Simulation summary

ordered Hg0.25Zn0.75S (space group P-43m), Ag_Hg, 1 in 4 | SevenNet-l3i5 (machine-learned potential) | substitution energy 0.31 eV